According to DFT-LDA, Li3PS2O2 (Fmm2) (remark: doubtful: it relaxed to a cell whose proportions differ from the given one's by over 8%) has a ΔE$_{f}$ of -1.80 eV atom⁻¹.
At the TM level, NbCoNiAl (No. 216) shows a density of electronic states g(E) within roughly 0.4 eV on either side of the Fermi level of 0.766 states/eV per atom, a spin polarization near E$_{F}$ of -37.94 % and a highest spin magnetic moment among all atomic sites of 0.966 μ_B.
According to HSE06 hybrid DFT, a 2D sheet of TaMo$_{2}$S$_{6}$ has a density of electronic states g(E) within roughly 0.4 eV on either side of the Fermi level of 0.195 states/eV per atom.
At the HSE06+D3(BJ) level, a neutral S monovacancy (site 1 of 3) in platinum sesquisulfide (No. 166) (30-atom cell) shows a density of electronic states g(E) within roughly 0.4 eV on either side of the Fermi level of 0.210 states/eV per atom.
At the HSE06 hybrid DFT level, a (001)-oriented surface of Au$_{3}$Ga$_{2}$Al (No. 59) (5.2 Å film) (remark: doubtful: it includes the strain energy of another functional's geometry) shows a surface energy of 0.65 J m-2.
According to optB88-vdW, O substituting for Cl in Hg3AsS4Cl (P63mc) (1 in 4) has a total magnetic moment per cell of 1 μ_B and a highest spin magnetic moment among all atomic sites of 0.137 μ_B.
At the r2SCAN meta-GGA level, the (101) surface of BaCaGa (P4/nmm) (12.9 Å film) shows a surface energy of 0.52 J m-2.
At the DFT (PBEsol) level, CaRhNiSi$_{2}$ (No. 119) (remark: without LO-TO splitting) shows a highest optical phonon frequency at Γ of 394 1/cm.
At the DFT-LDA level, Ir substituting for Rh (site 2 of 2) in La8Rh5Ag (I-4) (1 in 10) shows a density of electronic states g(E) within roughly 0.4 eV on either side of the Fermi level of 0.645 states/eV per atom.
According to HSE06 hybrid DFT, AuCu$_{7}$ (No. 225) has a density of electronic states g(E) within roughly 0.4 eV on either side of the Fermi level of 0.237 states/eV per atom.
At the DSH level, a neutral Y vacancy (next to 2 N and 4 O) in Y3NO3 (R-3m) (28-atom cell) (remark: doubtful: the moment doesn't fit the electron count, so bands are partly filled on this k-mesh) shows a calculated maximum bandgap in the neighbourhood of the Fermi energy of 1.317 eV, a calculated occupied-unoccupied gap of 0.000 eV, a total magnetic moment per cell of 2 μ_B and a highest spin magnetic moment among all atomic sites of 0.797 μ_B.
According to r2SCAN+SOC, a (110)-oriented surface of Mg$_{4}$ZrAg$_{5}$ (No. 123) (8.9 Å film) has an E$_{vac}$ − E$_{F}$ of 3.98 eV.
At the HSE12s level, a (11-20)-oriented surface of CaScPt$_{2}$Ga$_{2}$ (No. 164) (4.4 Å film) shows a density of electronic states g(E) within roughly 0.2 eV on either side of the Fermi level of 0.633 states/eV per atom.
At the DFT-LDA level, Pb at the Ga position in D03 Fe$_{3}$Ga (No. 225) (1 in 8) (remark: doubtful) shows a total magnetic moment per cell of 47.34 μ_B.
At the SevenNet-l3i5 (machine-learned potential) level, a neutral Si monovacancy (next to 5 Si, 1 V and 4 W) in VW$_{4}$Si$_{10}$ (No. 69) (45-atom cell, from the pure elements) shows an E$_{form}$ of 1.14 eV.
At the DFT-LDA level, HfIr$_{3}$B$_{4}$ (No. 176) shows a density of electronic states g(E) within roughly 0.4 eV on either side of the Fermi level of 0.259 states/eV per atom.
At the HSE06 hybrid DFT level, Pb at the Ga position (next to 3 As and 1 P) in ordered GaP$_{0.125}$As$_{0.875}$ (No. 121) (1 in 16) shows a calculated maximum bandgap in the neighbourhood of the Fermi energy of 0.659 eV and a calculated occupied-unoccupied gap of 0.000 eV.
Experiment gives bulk Bi2Ti2O7 (Fd-3m) a band gap of 3.0 eV. At the DFT (PBEsol) level, a (110)-oriented surface of bismuth pyrotitanate (No. 12) (16.7 Å film) shows a calculated energy band gap of 2.57 eV.
According to DFT (PBEsol), neutral antisite Bi on the Cu sublattice (6-fold site) in Cu$_{7}$BiO$_{12}$ (No. 204) (40-atom cell, from the pure elements) has an E$_{form}$ of -0.84 eV.
At the PET-OMat-S (machine-learned potential) level, Y4Ag2ZnAl (R-3m) shows an elastic constant C$_{44}$ of 22.96 GPa, a Voigt-Reuss-Hill Poisson ratio ν$_{VRH}$ of 0.317, a polycrystalline longitudinal sound velocity of 4.070 km/s, a speed of sound (shear waves, polycrystal) of 2.107 km/s and a Debye temperature from elastic constants of 243.7 K.
According to SOGGA, Cr at the Mo position in Nb$_{2}$MoSi$_{2}$ (No. 127) (1 in 6) has an energy of substitution of 0.50 eV.
According to HSE12s, a (110)-oriented surface of Y$_{5}$Pd$_{4}$In (No. 123) (9.9 Å film) has a calculated energy band gap of 0.00 eV.
According to r2SCAN+rVV10, ordered MoSSe$_{0.5}$Te$_{0.5}$ (No. 12) has a volume of 20.9 Å^3/atom.
According to HSEsol, the (100) surface of Ru3Rh (Imm2) (8.1 Å film) (remark: doubtful: it includes the strain energy of another functional's geometry) has a surface energy of 3.82 J m-2.